Relaxed structures from a DFT study of B on Ga's site at the perfect screw dislocation in GaAs (F-43m)

They can include metastable forms and reference structures, such as a clean host or a free molecule. Learned potentials proposed many of the starting structures, and made any amorphous part.

The defect in the dipole's cell (As288BGa287, charge -2), relaxed in r2SCAN:
576
Lattice="21.2493 -19.6576 2.0034 20.655 19.6576 -2.0062 0 0 16.0337" pbc="T T T"
Ga 30.109 10.234 -0.955
As 13.839 9.342 -0.755
Ga 13.833 6.885 -0.692
As 27.778 9.456 -0.74
Ga 16.152 10.175 -0.602
Ga 23.127 10.252 -0.559
As 16.15 12.632 -0.561
Ga 25.433 13.559 -0.578
As 18.508 6.119 -0.514
As 25.478 6.131 -0.539
Ga 20.817 6.96 -0.489
As 20.81 9.416 -0.528
As 23.117 12.71 -0.497
Ga 18.46 13.471 -0.468
Ga 18.536 3.663 -0.375
Ga 25.5 3.656 -0.376
As 18.433 15.926 -0.317
Ga 20.734 16.777 -0.282
Ga 40.718 0.396 0.033
As 20.641 19.227 -0.018
Ga 5.724 0.473 0.104
As 27.645 -0.29 0.161
Ga 29.949 0.565 0.323
Ga 14.13 -2.958 0.38
As 5.682 2.925 0.384
Ga 35.978 3.608 0.439
Ga 27.984 -2.749 0.489
As 33.665 2.74 0.614
Ga 7.987 3.76 0.625
As 11.86 -3.87 0.744
As 7.989 6.214 0.725
As 30.395 -6.925 0.827
Ga 11.819 -6.287 0.795
Ga 31.263 6.931 0.918
Ga 10.326 6.952 1.042
As 10.331 9.416 0.968
As 31.282 9.396 0.998
As 9.466 -6.969 1.143
Ga 32.706 -6.139 1.194
As 28.913 6.194 1.227
Ga 12.663 10.179 1.199
As 32.687 -3.654 1.294
As 12.73 2.786 1.303
Ga 28.9 3.751 1.308
Ga 26.621 10.284 1.305
As 15.016 6.09 1.359
As 17.324 9.378 1.421
As 24.303 9.444 1.428
As 26.623 12.745 1.379
Ga 14.978 13.452 1.428
Ga 7.052 -2.766 1.539
Ga 15.033 3.627 1.499
As 21.994 6.156 1.522
Ga 17.329 6.92 1.466
Ga 24.31 6.986 1.452
Ga 19.637 10.215 1.477
As 19.626 12.671 1.531
Ga 21.939 13.51 1.533
As 4.743 -3.64 1.6
Ga 35.021 -2.922 1.588
As 26.643 2.639 1.615
As 10.703 -0.56 1.656
As 19.718 2.85 1.664
Ga 22.015 3.701 1.656
As 21.902 15.963 1.692
As 34.863 -0.478 1.915
Ga 12.953 0.36 1.868
Ga 19.833 0.401 1.941
B 26.604 0.452 1.854
As 17.553 -0.457 1.98
As 24.616 -0.281 1.956
Ga 2.261 0.434 2.018
Ga 37.198 0.372 2.017
As 6.909 -0.328 2.053
As 20.004 -16.81 2.296
Ga 22.31 -15.958 2.308
As 22.244 -3.643 2.277
Ga 17.584 -2.908 2.263
Ga 24.549 -2.759 2.3
As 22.285 -13.501 2.444
As 19.948 -6.972 2.441
Ga 22.259 -6.11 2.438
As 15.289 -3.765 2.394
As 37.164 2.812 2.395
Ga 4.534 3.726 2.405
Ga 17.631 -12.742 2.495
Ga 24.599 -12.661 2.516
As 17.632 -10.282 2.547
As 24.594 -10.2 2.542
Ga 19.947 -9.433 2.492
Ga 15.289 -6.214 2.534
As 15.313 -13.586 2.603
As 26.909 -6.894 2.596
As 29.263 -3.609 2.594
Ga 26.906 -9.35 2.672
Ga 10.635 -2.887 2.673
As 9.172 3.064 2.681
Ga 12.962 -9.483 2.769
As 12.977 -7.036 2.787
Ga 29.237 -6.084 2.781
Ga 32.472 3.652 2.752
As 32.476 6.112 2.848
Ga 29.983 0.624 2.901
Ga 9.016 0.653 2.941
As 11.519 6.125 3.11
Ga 30.112 10.268 3.053
As 33.916 -7.025 3.192
Ga 8.298 -6.079 3.211
Ga 11.534 3.656 3.203
As 30.13 3.017 3.265
Ga 13.839 6.922 3.32
Ga 27.78 7.004 3.279
As 13.831 9.386 3.256
As 27.787 9.462 3.279
As 8.32 -3.611 3.389
Ga 31.554 -2.899 3.361
As 25.483 6.135 3.43
Ga 16.151 10.192 3.407
Ga 23.128 10.248 3.447
As 16.143 12.649 3.447
Ga 25.434 13.554 3.426
As 18.507 6.116 3.493
Ga 20.816 6.958 3.515
As 20.811 9.413 3.479
As 23.119 12.704 3.51
Ga 18.456 13.484 3.542
As 36.215 -3.751 3.572
As 27.74 -0.218 3.62
As 16.232 2.815 3.561
Ga 18.532 3.659 3.631
Ga 25.497 3.664 3.551
Ga 38.518 -2.907 3.705
Ga 3.553 -2.836 3.666
As 23.178 2.893 3.686
As 18.428 15.939 3.695
Ga 20.735 16.787 3.732
As 14.046 -0.489 3.944
Ga 16.33 0.372 3.915
Ga 23.314 0.448 3.913
As 38.442 -0.456 3.957
As 3.383 -0.396 3.993
As 21.019 -0.413 3.962
Ga 40.739 0.398 4.015
As 20.64 19.237 4.003
Ga 5.659 0.429 4.078
Ga 33.854 0.372 4.063
Ga 21.05 -2.86 4.247
As 23.475 -16.772 4.291
Ga 18.825 -16.003 4.333
As 18.753 -3.718 4.286
Ga 27.931 -2.687 4.348
As 31.605 -0.559 4.325
Ga 18.77 -6.172 4.435
As 25.676 -3.627 4.374
Ga 14.089 -2.927 4.371
As 5.717 2.905 4.385
As 18.803 -13.545 4.478
As 25.761 -13.473 4.526
Ga 21.118 -12.699 4.459
As 21.111 -10.24 4.498
Ga 23.425 -9.395 4.531
As 16.462 -7.017 4.53
As 23.417 -6.933 4.47
Ga 35.979 3.634 4.463
Ga 16.462 -9.469 4.566
Ga 25.731 -6.091 4.558
Ga 14.145 -12.75 4.651
Ga 28.07 -12.634 4.702
As 14.147 -10.3 4.727
As 28.071 -10.183 4.702
As 11.765 -3.648 4.729
As 33.671 2.789 4.651
Ga 8.013 3.828 4.677
As 7.986 6.257 4.746
As 30.408 -6.959 4.844
Ga 11.776 -6.118 4.784
Ga 30.401 -9.417 4.927
Ga 31.282 6.959 4.919
As 10.337 9.414 4.983
As 31.29 9.418 4.999
Ga 10.336 6.948 5.06
As 9.463 -6.926 5.157
Ga 32.76 -6.291 5.192
As 28.963 6.172 5.248
Ga 12.662 10.183 5.244
As 32.797 -3.874 5.278
As 12.731 2.749 5.298
Ga 26.613 10.303 5.308
Ga 9.098 0.473 5.434
Ga 28.956 3.709 5.362
As 15.016 6.083 5.36
Ga 24.309 6.967 5.446
As 17.325 9.379 5.424
As 24.306 9.432 5.428
As 26.62 12.757 5.39
Ga 7.073 -2.798 5.537
Ga 15.018 3.615 5.503
As 21.988 6.155 5.528
Ga 17.326 6.919 5.472
Ga 19.638 10.218 5.482
As 19.632 12.675 5.534
Ga 14.977 13.446 5.451
Ga 21.948 13.518 5.538
As 4.755 -3.655 5.603
Ga 35.067 -2.953 5.594
As 26.642 2.93 5.6
As 19.706 2.85 5.673
Ga 22.003 3.702 5.667
As 21.923 15.974 5.695
Ga 26.727 0.49 5.778
As 35.116 -0.502 5.932
Ga 12.808 0.282 5.885
Ga 19.801 0.398 5.919
As 17.511 -0.453 5.957
As 6.874 -0.378 6.003
As 24.436 -0.373 5.973
Ga 37.363 0.376 6.023
Ga 2.291 0.429 6.061
As 20.006 -16.811 6.302
Ga 22.313 -15.965 6.316
As 22.211 -3.677 6.294
Ga 17.559 -2.901 6.258
Ga 24.509 -2.813 6.333
As 15.263 -3.747 6.386
As 37.192 2.811 6.394
Ga 4.55 3.715 6.389
As 22.29 -13.507 6.453
Ga 17.631 -12.733 6.507
Ga 24.604 -12.666 6.527
Ga 19.94 -9.436 6.502
As 19.932 -6.979 6.452
Ga 15.278 -6.195 6.532
Ga 22.241 -6.133 6.452
As 29.206 -3.613 6.539
As 15.315 -13.567 6.618
As 17.626 -10.277 6.558
As 24.593 -10.207 6.551
As 26.901 -6.916 6.602
As 9.164 2.803 6.609
Ga 12.962 -9.451 6.748
Ga 26.909 -9.377 6.681
As 12.96 -7 6.743
Ga 29.214 -6.078 6.761
Ga 32.43 3.653 6.793
Ga 10.655 -2.812 6.859
As 31.636 -0.585 6.922
As 10.752 -0.398 6.881
As 32.46 6.116 6.86
As 11.504 6.069 7.117
Ga 30.111 10.267 7.059
Ga 8.29 -6.049 7.234
Ga 31.542 -3.012 7.159
Ga 11.465 3.579 7.165
As 33.909 -7.019 7.264
As 30.122 2.879 7.344
Ga 13.826 6.874 7.324
Ga 27.774 7.033 7.259
As 13.838 9.336 7.262
As 27.781 9.477 7.273
As 8.318 -3.592 7.433
Ga 16.15 10.172 7.416
Ga 23.13 10.25 7.448
Ga 25.441 13.569 7.439
As 18.505 6.114 7.501
As 25.469 6.182 7.459
Ga 20.815 6.959 7.525
As 20.811 9.416 7.487
As 16.149 12.631 7.457
As 23.124 12.71 7.517
Ga 18.46 13.473 7.548
As 36.21 -3.757 7.608
As 16.218 2.801 7.574
Ga 18.513 3.655 7.641
Ga 25.479 3.729 7.611
Ga 38.511 -2.909 7.726
Ga 3.582 -2.828 7.675
As 23.173 2.891 7.691
As 18.437 15.928 7.699
Ga 20.742 16.778 7.732
As 27.777 -0.377 7.918
Ga 16.349 0.35 7.946
Ga 33.793 0.333 7.864
Ga 23.226 0.442 7.931
As 14.09 -0.494 7.969
As 38.441 -0.461 8.023
As 3.52 -0.381 8.008
As 20.937 -0.419 7.977
Ga 40.729 0.395 8.047
As 20.665 19.229 7.991
Ga 5.854 0.463 8.146
As 23.483 -16.773 8.302
Ga 18.838 -15.992 8.343
As 18.722 -3.718 8.291
Ga 21.02 -2.867 8.256
Ga 29.978 0.562 8.321
Ga 18.75 -6.171 8.443
As 25.701 -3.648 8.391
Ga 14.086 -2.925 8.394
As 5.707 2.909 8.401
As 18.81 -13.539 8.484
As 25.772 -13.48 8.537
Ga 21.122 -12.699 8.464
As 21.11 -10.243 8.504
Ga 23.424 -9.403 8.54
As 16.44 -7.01 8.537
As 23.413 -6.946 8.478
Ga 28.013 -2.796 8.46
Ga 35.978 3.611 8.453
Ga 16.448 -9.464 8.575
Ga 25.724 -6.102 8.564
As 33.669 2.738 8.626
Ga 8.045 3.643 8.618
Ga 14.132 -12.738 8.66
Ga 28.085 -12.644 8.743
As 14.127 -10.278 8.728
As 28.078 -10.186 8.726
As 8.018 6.131 8.746
As 30.396 -6.932 8.84
Ga 11.81 -6.197 8.802
As 11.81 -3.783 8.789
Ga 30.407 -9.402 8.935
Ga 31.287 6.969 8.931
As 10.329 9.403 8.988
As 31.292 9.423 9.009
Ga 10.332 6.93 9.055
As 9.468 -6.939 9.159
Ga 32.705 -6.143 9.211
As 28.941 6.262 9.242
Ga 12.66 10.172 9.216
As 32.689 -3.657 9.306
As 12.688 2.722 9.314
Ga 28.95 3.842 9.317
Ga 26.612 10.278 9.322
As 15.003 6.065 9.374
As 17.319 9.366 9.437
As 24.293 9.445 9.445
As 26.612 12.732 9.399
Ga 14.974 13.449 9.445
Ga 14.983 3.59 9.51
As 21.985 6.15 9.539
Ga 17.315 6.903 9.481
Ga 24.296 6.993 9.47
Ga 19.632 10.209 9.492
As 19.623 12.665 9.547
Ga 21.938 13.503 9.547
As 4.776 -3.63 9.624
Ga 35.023 -2.924 9.601
Ga 7.097 -2.734 9.583
As 26.664 2.91 9.602
As 19.697 2.845 9.683
Ga 21.998 3.694 9.676
As 21.903 15.958 9.707
As 10.56 -0.683 9.885
As 34.878 -0.48 9.928
Ga 12.783 0.257 9.897
Ga 26.607 0.444 9.901
As 17.484 -0.459 10.012
As 24.342 -0.394 9.985
Ga 2.299 0.428 10.02
Ga 19.773 0.395 9.966
Ga 37.207 0.373 10.027
As 7.019 -0.304 10.155
As 20.011 -16.811 10.312
Ga 22.32 -15.961 10.326
As 22.197 -3.691 10.293
Ga 17.557 -2.906 10.285
Ga 24.495 -2.834 10.327
As 15.261 -3.749 10.411
As 37.167 2.813 10.407
Ga 4.554 3.717 10.422
As 22.289 -13.504 10.46
Ga 17.626 -12.743 10.51
Ga 24.604 -12.669 10.531
Ga 19.934 -9.444 10.506
As 19.923 -6.989 10.453
Ga 22.23 -6.144 10.454
As 15.309 -13.582 10.612
As 17.62 -10.286 10.56
As 24.596 -10.207 10.558
As 26.91 -6.901 10.612
Ga 15.276 -6.195 10.556
As 29.259 -3.614 10.613
Ga 26.909 -9.36 10.688
Ga 12.966 -9.456 10.779
As 12.963 -7.011 10.791
Ga 29.238 -6.085 10.79
As 9.179 2.972 10.759
Ga 32.473 3.643 10.766
Ga 10.647 -2.853 10.874
Ga 30.011 0.612 10.926
As 32.475 6.107 10.86
As 11.52 6.104 11.132
Ga 30.111 10.247 11.073
As 33.912 -7.031 11.211
Ga 8.282 -6.091 11.235
Ga 11.516 3.627 11.208
Ga 9.174 0.585 11.322
As 30.125 3.015 11.274
Ga 13.834 6.909 11.334
Ga 27.778 7.01 11.304
As 13.828 9.376 11.273
As 27.781 9.461 11.3
As 8.312 -3.644 11.445
Ga 31.554 -2.907 11.371
Ga 16.147 10.184 11.422
Ga 25.423 13.543 11.442
As 18.496 6.101 11.511
As 25.465 6.181 11.469
Ga 20.806 6.948 11.533
As 20.803 9.404 11.496
Ga 23.121 10.237 11.47
As 16.139 12.643 11.463
As 23.11 12.694 11.529
As 36.211 -3.753 11.589
As 16.202 2.789 11.579
Ga 25.481 3.73 11.587
Ga 18.452 13.479 11.557
Ga 38.515 -2.908 11.719
Ga 3.554 -2.839 11.675
As 23.179 2.887 11.697
Ga 18.508 3.641 11.653
As 18.42 15.935 11.709
Ga 20.726 16.783 11.742
As 27.898 -0.319 11.923
As 13.942 -0.504 12.036
As 38.44 -0.456 11.971
As 3.384 -0.399 12.018
As 20.957 -0.426 11.995
Ga 16.258 0.345 11.975
Ga 23.231 0.438 11.967
Ga 40.738 0.397 12.019
As 20.615 19.233 12.014
Ga 5.664 0.424 12.093
Ga 33.882 0.369 12.08
As 23.491 -16.777 12.304
Ga 18.827 -16.003 12.346
As 18.739 -3.729 12.301
Ga 21.034 -2.874 12.268
As 31.646 -0.564 12.33
As 25.691 -3.635 12.391
Ga 14.088 -2.933 12.42
As 5.714 2.9 12.419
As 18.802 -13.546 12.491
As 25.768 -13.48 12.542
Ga 21.116 -12.701 12.472
As 21.107 -10.244 12.511
Ga 23.422 -9.401 12.544
As 16.455 -7.024 12.542
As 23.412 -6.942 12.481
Ga 18.761 -6.18 12.453
Ga 27.988 -2.753 12.45
Ga 35.981 3.632 12.476
Ga 16.458 -9.475 12.582
Ga 25.723 -6.092 12.567
Ga 14.145 -12.756 12.663
Ga 28.086 -12.663 12.704
As 14.144 -10.306 12.734
As 28.076 -10.203 12.712
As 33.674 2.785 12.666
Ga 8.007 3.832 12.693
Ga 11.782 -6.196 12.838
As 11.793 -3.753 12.818
As 7.984 6.259 12.77
Ga 30.398 -9.412 12.942
As 30.398 -6.947 12.868
Ga 31.28 6.939 12.934
As 10.334 9.418 12.998
As 31.291 9.395 13.017
Ga 10.334 6.952 13.068
As 9.454 -6.958 13.174
Ga 32.755 -6.293 13.211
As 32.792 -3.877 13.294
As 28.959 6.16 13.265
Ga 12.662 10.183 13.259
Ga 26.604 10.283 13.331
As 12.702 2.724 13.355
Ga 28.95 3.696 13.374
As 15.005 6.064 13.379
As 17.318 9.369 13.441
As 26.602 12.734 13.409
Ga 7.053 -2.828 13.541
Ga 15.009 3.591 13.529
As 21.983 6.152 13.548
Ga 17.318 6.906 13.49
Ga 24.303 6.963 13.495
As 24.296 9.426 13.461
Ga 19.632 10.209 13.499
Ga 14.976 13.445 13.468
As 4.733 -3.664 13.626
Ga 35.062 -2.955 13.612
As 26.638 2.919 13.611
As 19.625 12.667 13.55
Ga 21.939 13.51 13.555
As 19.71 2.844 13.69
Ga 22.007 3.7 13.678
As 21.903 15.966 13.711
Ga 8.977 0.596 13.816
Ga 26.731 0.488 13.938
As 17.529 -0.466 13.981
As 35.112 -0.505 13.965
As 24.439 -0.382 13.982
Ga 19.812 0.395 13.968
Ga 37.361 0.374 14.045
As 6.784 -0.408 14.081
Ga 12.838 0.298 14.086
Ga 2.255 0.433 14.062
As 20.008 -16.812 14.314
Ga 22.315 -15.965 14.324
As 22.213 -3.683 14.307
Ga 17.578 -2.912 14.288
Ga 24.511 -2.823 14.341
As 15.285 -3.77 14.408
As 37.19 2.81 14.41
Ga 4.534 3.729 14.405
As 22.289 -13.507 14.465
Ga 17.632 -12.738 14.521
Ga 24.602 -12.663 14.536
Ga 19.94 -9.44 14.517
As 19.933 -6.985 14.465
Ga 22.241 -6.138 14.463
As 15.315 -13.57 14.632
As 17.627 -10.283 14.572
As 24.59 -10.205 14.564
As 26.896 -6.917 14.61
Ga 15.289 -6.22 14.557
As 29.198 -3.596 14.614
Ga 26.908 -9.376 14.683
As 9.147 2.913 14.711
Ga 12.972 -9.499 14.774
As 12.981 -7.059 14.777
Ga 29.203 -6.07 14.795
Ga 32.424 3.641 14.809
Ga 10.621 -3.016 14.891
As 31.6 -0.581 14.932
As 32.455 6.101 14.878
As 10.689 -0.582 15.103
As 11.503 6.1 15.139
Ga 8.275 -6.11 15.247
Ga 31.55 -3.007 15.179
Ga 11.479 3.629 15.207
As 33.907 -7.019 15.281
Ga 27.768 7.009 15.283
As 8.273 -3.656 15.444
As 30.112 2.861 15.354
As 36.206 -3.759 15.626
As 16.24 2.809 15.593
Ga 38.507 -2.911 15.743
Ga 3.553 -2.831 15.685
As 23.178 2.887 15.703
Ga 33.767 0.335 15.888
As 14.181 -0.513 16.021
As 38.433 -0.463 16.045
As 3.43 -0.385 16.027
As 21.012 -0.414 16.008
Ga 16.426 0.368 15.965
Ga 23.314 0.446 15.976
As 23.472 -16.77 16.316
As 18.75 -3.723 16.312
Ga 21.045 -2.861 16.278
Ga 18.837 -15.994 16.356
As 25.699 -3.656 16.403
As 18.81 -13.541 16.5
Ga 21.122 -12.699 16.479
As 21.111 -10.243 16.52
As 23.413 -6.944 16.493
Ga 18.768 -6.177 16.463
As 25.761 -13.467 16.551
Ga 16.455 -9.478 16.594
Ga 23.423 -9.4 16.556
As 16.459 -7.025 16.556
Ga 25.723 -6.107 16.578
Ga 14.133 -12.758 16.683
Ga 28.065 -12.609 16.745
As 28.071 -10.161 16.734
As 14.135 -10.303 16.756
Ga 30.406 -9.395 16.949
